First-principles data

Within optB86b-vdW, orthorhombic scandium oxychloride (Pmmn, orthorhombic) is found to have a magnetization M of 0.00 μ_B/atom.

Within r²SCAN, orthorhombic Al3Rh4Lu (Cmmm, orthorhombic) is found to have a calculated density of 9.53 g/cc, an energy above the convex hull of competing phases of 60 meV per atom, a cohesion energy of 5.68 eV per atom and an electronic DOS g(EF) of 0.23 per eV per atom.

Within r²SCAN, tetragonal CoBeO2 (I-42d, tetragonal) is found to have an average volume per atom of 8.9 A^3/atom.

monoclinic rubidium hexafluoroantimonate (C2/m, monoclinic) was studied in PBE, where its calculated electronic band gap equals 5.30 eV.

Within PET-MAD, by classical dynamics, rhombohedral Na6O8S2 (R3m, rhombohedral) (element: Na, temperature: 800, vacancies: 2) (remark: an upper limit) is found to have a log10 of the Na tracer diffusion coefficient (or its upper bound) at 800 K with 2% Na vacancies, from MD with a universal interatomic potential of -6.21 cm²/s and a base-10 logarithm of the sodium ion conductivity (or its upper limit) at 800 K with 2% vacancies on the sodium sublattice from molecular dynamics using a universal machine-learning potential of -2.17 S/cm.

orthorhombic GdBaAgTe3 (Cmcm, orthorhombic) was studied in r²SCAN+rVV10 (remark: the magnetic order is undecided), where its maximum magnetic moment on an individual atom equals 7.02 μ_B, its saturation magnetization equals 0.00 T and its energy of the lowest non-ferromagnetic order relative to the ferromagnetic state equals 0.0 meV per magnetic atom.

trigonal Cu3CsSe2 (P-3m1, trigonal) (compare: mixture) was studied in RPBE against the same mixture, where its ΔE_RPBE vs. competing-phase mixture equals -86 meV per atom.

Within r²SCAN, cubic GaNi2Li (Fm-3m, cubic) is found to have an average volume per atom of 11.2 A^3/atom.